Simulation summary

With DFT (LDA), we obtain for a neutral Na vacancy (VNa) in RbNa₂Cu₃P₂ (R3̄m, no. 166) (relative to the pure elements, supercell of 32 atoms) (remark: doubtful: it includes the strain energy of another functional's geometry) a formation enthalpy of 1.78 eV.
Calculations on a (100)-oriented Na₂LiPSe₄ surface (I4̄, no. 82) (14.2 Å thick film) with DFT-r2SCAN yield an electron affinity (EA) of 3.93 eV.
Calculations on Sn-site Ti (TiSn) in a sheet of HfZrSnS₆ (1 of 4 replaced) with r2SCAN+rVV10 yield an ionisation energy of 6.87 eV.
Calculations on Zn substituting for Mo in alpha-MoB2 (P6/mmm) (1 in 8) with r2SCAN+SOC yield a substitution energy E_sub of 1.57 eV.
With DFT-r2SCAN, we obtain for Mo substituting for Al (6-fold site) in θ-Al2O3 (C2/m) (1 in 12) a substitution energy E_sub of 4.73 eV.
With MS-B86bl, we obtain for Sr₄Ta₂PN₅ (P1, no. 1) (pair in the middle configuration) (remark: doubtful: it includes the strain energy of another functional's geometry) a pairwise interaction energy ΔE_int (positive = repulsive) of -0.540 eV.
With DFT-r2SCAN, we obtain for La2Ni2Sn (P4/mbm) a near-Fermi-level density of states (DOS, window half-width ≈ 0.4 eV) of 0.691 states/eV per atom.
Calculations on Ni₃W (Pm3̄m, no. 221) with DFT-r2SCAN yield a near-Fermi-level density of states (DOS, window half-width ≈ 0.4 eV) of 1.134 states/eV per atom, a spin polarisation near the Fermi level of 51.43 %, a maximum atom-resolved spin moment of 0.643 Bohr magnetons and an orbital moment m_orb of the most strongly magnetic element of -0.134 Bohr magnetons.
With DFT-HSE06, we obtain for EuLaI₄ (C2/c, no. 15) a spin polarisation near the Fermi level of 18.88 % and a maximum atom-resolved spin moment of 6.994 Bohr magnetons.
Calculations on D022 VPd₃ (I4/mmm, no. 139) with DFT-HSE06 (remark: doubtful: the cell isn't fully relaxed) yield a near-Fermi-level density of states (DOS, window half-width ≈ 0.4 eV) of 0.424 states/eV per atom, a spin polarisation near the Fermi level of 4.69 % and a maximum atom-resolved spin moment of 2.279 Bohr magnetons.
Calculations on a (010)-oriented Ag₂GaS₃ surface (Cc, no. 9) (17.9 Å thick film) with DFT-PBEsol yield a near-Fermi-level density of states (DOS, window half-width ≈ 0.2 eV) of 0.614 states/eV per atom.
With DFT-r2SCAN, we obtain for a 2D sheet of VTe₄ (P4/nbm, no. 125) (2-layer) a magnetic moment per atom of 0.25 μB per atom.
Calculations on a (100)-oriented Ti₄CrGa₃ surface (I4/mmm, no. 139) (10.7 Å thick film) with SOGGA yield a near-Fermi-level density of states (DOS, window half-width ≈ 0.2 eV) of 0.841 states/eV per atom.
Calculations on a (110)-oriented CaZr₄Zn₅ surface (P4/mmm, no. 123) (4.7 Å thick film) with DFT-r2SCAN yield a calculated energy band gap of 0.00 eV.
Calculations on a (110)-oriented Pb₃SSeTe surface (P2₁/m, no. 11) (7.7 Å thick film) with DFT-HSE06 yield an average nearest-neighbor distance of 2.787 Å, a slab thickness between the outermost nuclei of 6.627 Å and a minimum interatomic distance of 2.587 Å.
With PET-OMat-S+D3(BJ) (machine-learned potential), we obtain for Tl-site Pb (PbTl) in SrTl₂O₂ (R3̄m, no. 166) (1 of 14 replaced) a substitution energy E_sub of 0.08 eV.
Calculations on Cs₃CuF₆ (P1̄, no. 2) with DFT-PBEsol yield a unit-cell parameter a of 6.438 Å, a length of lattice vector b of 6.456 Å and a unit-cell edge length c of 6.627 Å.
With EAM (force field), we obtain for Co2Pt6Cu5Ni3 (C2) an average volume per atom of 12.2 A^3/atom.
With DFT (LDA), we obtain for Pt₃In (P6₃/mmc, no. 194) (remark: doubtful: it includes the strain energy of another functional's geometry) a ΔHf of -0.32 eV per atom.
With rev-vdW-DF2, we obtain for In₅S₇ (C2/m, no. 12) (remark: doubtful: it includes the strain energy of another functional's geometry) a ΔHf of -0.60 eV per atom.
With DFT-PBEsol, we obtain for the neutral F interstitial (Fᵢ) in cadmium metastannate (R3c, no. 161) (40-atom simulation cell) a cell spin magnetic moment of 1 Bohr magnetons and a maximum atom-resolved spin moment of 0.226 Bohr magnetons.
With HSEsol, we obtain for Te-site Br (BrTe) in ScPd₅Te (P4/mmm, no. 123) (1 of 4 replaced) a near-Fermi-level density of states (DOS, window half-width ≈ 0.4 eV) of 0.278 states/eV per atom.
Calculations on Ca₅Ag₄Zn (P4/mmm, no. 123) with DFT-HSE06 yield a calculated energy band gap of 0.00 eV.
With DFT-PBEsol, we obtain for a (110)-oriented Mn₂Ag₂AsS₆ surface (C2/m, no. 12) (5.1 Å thick film) (remark: not the ground state) a near-Fermi-level density of states (DOS, window half-width ≈ 0.2 eV) of 0.483 states/eV per atom, a spin polarisation near the Fermi level of 93.93 % and a maximum atom-resolved spin moment of 3.251 Bohr magnetons.
With DFT-r2SCAN, we obtain for the (010) surface of Sc5MoN6 (C2/m) (4.7 Å film) a surface energy γ of 2.94 J/m².
With DFT (LDA), we obtain for the (100) surface of NiAu2In (I4/mmm) (6.1 Å film) a near-Fermi-level density of states (DOS, window half-width ≈ 0.2 eV) of 0.638 states/eV per atom.
With DFT-r2SCAN, we obtain for HfZrIrCo (F4̄3m, no. 216) (remark: not the ground state) a magnetic moment per atom of 0.44 μB per atom.
Calculations on Fe substituting for Pt in Ba3PtO4 (I4/mmm) (1 in 4) with DFT-HSE06 (remark: doubtful) yield a calculated largest gap near EF of 1.874 eV.
Calculations on NbIrCo₄ (F4̄3m, no. 216) with vdW-DF-cx yield a near-Fermi-level density of states (DOS, window half-width ≈ 0.4 eV) of 1.397 states/eV per atom, a spin polarisation near the Fermi level of -48.17 % and a maximum atom-resolved spin moment of 1.336 Bohr magnetons.
With DFT (LDA), we obtain for the (001) surface of TiCo (Cmcm) (6.0 Å film) a near-Fermi-level density of states (DOS, window half-width ≈ 0.2 eV) of 0.996 states/eV per atom.
Calculations on a neutral Sn vacancy in MgGa2SnO6 (P-3m1) (40-atom cell, from the pure elements) with DFT-HSE06 (remark: doubtful: it includes the strain energy of another functional's geometry) yield a formation enthalpy of 11.23 eV.
Calculations on a (001)-oriented ordered Sn₀.₂₅Ge₀.₇₅ surface (Cmcm, no. 63) (6.3 Å film with H-terminated surfaces) with DFT-HSE06 (remark: doubtful: it includes the strain energy of another functional's geometry) yield a surface formation energy with respect to the bulk and H₂ molecules of 0.311 J/m².